Simulation summary

rev-vdW-DF2 run on orthorhombic Ca₂AgSi₃ (#69), platinum incorporated on the silver sublattice, 1 out of 4 finished: substitutional energy = -1.9 eV
r2SCAN run on tetragonal Y₂BiO₂ (#139), erbium incorporated on the yttrium sublattice, 1 out of 10 finished: electronic density of states near the Fermi level (within about 0.4 eV) = 0.226 states/eV per atom, spin polarization near EF = -47.62 %, net spin magnetisation per cell = 2.75 Bohr magnetons, maximum spin magnetic moment on a single atom = 2.686 Bohr magnetons
r2SCAN run on TiMoAl4 (Imma), (001) surface, 12.1 Å film finished: surface energy γ = 1.7 J m⁻²
PBEsol run on alpha′-CoFe, cadmium incorporated on the iron sublattice, 1 out of 16 finished: electronic density of states near the Fermi level (within about 0.4 eV) = 0.782 states/eV per atom, spin polarization near EF = -58.89 %, net spin magnetisation per cell = 68.39 Bohr magnetons, maximum spin magnetic moment on a single atom = 2.768 Bohr magnetons